First-principles data

Formula	Space group	Functional	Modulus of rigidity (Hill average) [GPa]	Young's modulus (Voigt–Reuss–Hill average) [GPa]	ν (Hill average)	Speed of sound (longitudinal, polycrystalline) [km/s]	Speed of sound (shear waves, polycrystal) [km/s]	θ_D from elastic constants [K]
MgCdZn3O5	Imm2, No. 44	PET-MAD-S 1.6 (machine-learned potential)	34.75	95.91	0.380	5.741	2.526	365.0